α-NaAlO2 in R-3m / r²SCANh / formation energy from the elements -2.81 eV atom⁻¹; vs measured: NaAlO2 (Pna21): formation enthalpy = -273 kcal/mol, or -2.96 eV/atom (298 K)
orthorhombic Sc(CN2)Cl in Pmma / r2SCAN / B0 33 GPa
MoNi6Zn in Pmm2 / the RPA on formation and cohesion (on PBEsol's orbitals) / formation energy E_f at the RPA level -0.08 eV atom⁻¹
rhombohedral VMo3O6 in R3, element: Mo / PBEsol+U+V / average linear-response Hubbard U 4.56 eV / average metal–ligand intersite Hubbard V from linear response 0.96 eV / d-orbital contribution to the valence band maximum from PBEsol+U+V 64 %
CsCuCrF6 in Imma / r²SCAN+U / atomic volume 15.3 Å^3/atom
tetragonal Eu2HfO4Cl2 in I4/mmm / r2SCAN / calculated VBM–CBM gap 0.22 eV
rhombohedral Cr5O12 in R32 / r²SCAN+U / atomic volume 14.8 Å^3/atom
cubic YAlF6 in Fm-3m / PBE0 / calculated VBM–CBM gap 10.34 eV